First-principles data

diamond cubic Si (Fd-3m), Sn on Si's site next to Zn on Si's site, net spin 0 μB at charge 0 and 1 μB at charge -1; HSE06; ΔQ in the one-dimensional configuration coordinate diagram (0/-1): 1.38 amu^½ Å; maximum ionic displacement between the 0 and -1 charge states: 0.07 angstrom
TiO2(001) (anatase, hydroxylated, terminal OH at 4.7 nm⁻²), Mg atom (in C5H5Mg; bonded to 5 C, and to 3 O of the surface) of the adsorbed product of the step O-H* + MgCp2 → O-Mg(C5H5)* + CpH, adsorbate coverage of 0.78 per nm²; HSE06 ΔSCF on r²SCAN+rVV10 geometries (remark: not checked against measurements; the real surface's full reconstruction is left out; the product may have lower forms); Mg 2p3/2 BE shift referenced to Mg bonded to 10 C in the free bis(cyclopentadienyl)magnesium molecule: -1.02 eV
MoS2, recoiling S atom, 2H polytype, bonded to 3 Mo, 150-atom cell at 0 K, at r2SCAN+rVV10's lattice, kicked along [-0.11 -0.89 1 -0.55], 104° from pointing at a bonded neighbour, on a line that passes 1.1 Å from the S atom 4.7 Å ahead, one trajectory after a recoil of 14.3 eV; HSE06 on r²SCAN geometries (remark: not checked against measurements); maximum potential energy along the trajectory relative to the perfect crystal: 11.29 eV
Ni adatom on Au(111); r²SCAN+rVV10; distance to the closest Au atom at the transition state for the easiest surface hop: 2.44 angstrom; adatom z coordinate at the saddle point of the easiest hop, with the clean surface's topmost atom at z = 0: 1.70 angstrom; Bader charge at the saddle point of the lowest-barrier hop: 0.41 e; unsigned Hirshfeld spin moment of the adatom in the transition state for the easiest hop: 1.12 Bohr magnetons
Pd in place of one Si atom in the top plane of the Si/Ti-terminated C54-TiSi2(131) surface, axes a < b < c; r²SCAN+rVV10 on rescaled rev-vdW-DF2 geometries (remark: the same calculation in rev-vdW-DF2 missed its lab check on pure metals); substitutional energy of Pd at the Si site (μ_Pd and μ_Si from the pure solids): 0.42 eV; ΔE_seg (this site minus the equivalent site at 4.6 Å depth): -0.84 eV
the reaction Ru(CH2CHCHCH2)(PhEt)* → Ru(CH2CHCCH2)(PhEt)* + H* on Ru(10-15) precovered with 5.9 O per nm², 1.69 nm² cell, PhEt: ethylbenzene; r²SCAN+rVV10//rev-vdW-DF2 (remark: the same calculation in rev-vdW-DF2 missed its lab check on clean surfaces' barriers; the layer rearranges into a higher form than its reference, and a lower one may exist; the search may have missed a lower arrangement of the layer; it binds differently on the clean surface); ΔEa,app (covered − clean), with gas-phase reference states: 1.71 eV
hexagonal GaN, substitutional Al on the Ga site adjacent to substitutional Ca on the Ga site, charge 0, spin 1/2, about C1 symmetry, nucleus: Al with 4 N at 1.84 to 1.91 Å, part of the defect, 5.34 Å from the atom with the most spin; r²SCAN on HSE06 geometries (remark: the isotropic part lacks core polarization); ²⁷Al isotropic hyperfine coupling constant: -0.98 MHz; ²⁷Al anisotropic hyperfine constant b (A∥ = a + 2b): 0.13 MHz
aqueous [Zr(C3H6NO3)(OH)3(H2O)] complex, distorted octahedral, singlet, ligand bound by 1 amine N and 1 carboxyl O, protonated at alcohol O; ligand, in any protonation state: L-serinate; ωB97M-V/SMD//B3LYP-D4 with no outer waters; intrinsic atomic orbital partial charge on zirconium: 1.70 e; intrinsic atomic orbital charge on the L-serinate ligand: -0.41 e; average IAO charge per hydroxide ligand: -0.46 e; IAO charge on the water ligand: 0.09 e; IAO charge on the most positive H: 0.428 e